DFT results

According to TASK, nitrogen substituting for oxygen together with added hydrogen near the amorphous HfO2/amorphous InGaZn4O7 interface (6.7 Å deep in a-InGaZn4O7, measured from interface 1) (remark: one site in one model; one charge is only metastable; the glass itself may hold the carrier; the passivant doesn't stay bonded at the defect; the same calculation in HSE06 missed its lab check) has an E(+1/0) − E_V, with E_V of amorphous InGaZn4O7 of -0.13 eV.